First-principles data

InAl2Sb3 (Imm2); PET-OMAD-S (machine-learned potential); bulk modulus B 45 GPa
CuAu2In4 (R-3m); r²SCAN; electronic density of states near the Fermi level (within about 0.2 eV) 0.370 states/eV per atom